| crystal | symmetry | system | functional | atomic volume [Å^3/atom] |
|---|---|---|---|---|
| ordered chalcopyrite zinc tin diphosphide | - | +0.8% [001] uniaxial strain | PET-OMat-S (machine-learned potential) | 23.3 |
| In4NPAs2 | P-42m | - | r2SCAN+D3(BJ) | 23.8 |